According to r²SCAN, a neutral Ga vacancy (next to 3 Ga, 3 Hf and 8 Pd) in HfPd3Ga2 (P-3m1) (36-atom cell) has a density of states within about 0.4 eV of the Fermi energy of 0.418 states/eV per atom.
At the GGA-PBEsol level, a neutral vacancy on the barium sublattice (next to 8 Au and 4 Ge) in Au3Ba2Ge (Pmm2) (24-atom cell) shows a density of states within about 0.4 eV of the Fermi energy of 0.459 states/eV per atom.
At the vdW-DF-cx level, δ′-dititanium nitride (I41/amd) shows a density of states within about 0.4 eV of the Fermi energy of 0.491 states/eV per atom.
At the PBEsol+D3(BJ) level, a neutral vacancy on the tin sublattice (site 4 of 7) in ordered Sn0.5Ge0.5 (R3m) (42-atom cell) shows a density of states within about 0.4 eV of the Fermi energy of 0.228 states/eV per atom.
According to optB88-vdW, palladium substituting for iridium (site 1 of 3) in Ir4MgSr2Sb3 (C222) (1 in 12) has a density of states within about 0.4 eV of the Fermi energy of 0.549 states/eV per atom.
At the vdW-DF2 level, a neutral vacancy on the zinc sublattice (5-fold site) in Al2Zn9Sc3 (C2/m) (28-atom cell) shows a density of states within about 0.4 eV of the Fermi energy of 0.547 states/eV per atom.
According to r²SCAN, tin substituting for aluminum in AlCoRuHf (F-43m) (1 in 8) has a density of states within about 0.4 eV of the Fermi energy of 0.366 states/eV per atom.
At the GFN1-xTB (tight binding) level, Ge10Si5C (Pm) shows a density of states within about 0.4 eV of the Fermi energy of 0.124 states/eV per atom.